Crystal	System	Method	Remark	Sphere-integrated magnetic moment on the CuO fragment after 10.03 fs [μ_B]	Sphere-integrated magnetic moment on the CuO fragment after 21.1 fs [μ_B]	Sphere-integrated magnetic moment on the CuO fragment after 32.97 fs [μ_B]	Sphere-integrated magnetic moment on the CuO fragment after 48.4 fs [μ_B]	Sphere-integrated magnetic moment on the CuO fragment after 63.94 fs [μ_B]	Sphere-integrated magnetic moment on the CuO fragment after 81.58 fs [μ_B]
pristine Cu(111) after an uptake of 9.1 O atoms nm⁻²	recoil ejection of CuO from the surface, CuO incl. shared ligands, outward surface-normal recoil of 11.09 eV (one trajectory), 6 Cu-Cu, 1 Cu-O, 2 O-Cu surface bonds, Cu 0.75 Å below the top atom, 0.66 nm² cell, 0 K	r2SCAN molecular dynamics	may be off, as the trajectory didn't conserve energy well	0.00	0.00	0.64	0.75	0.78	0.79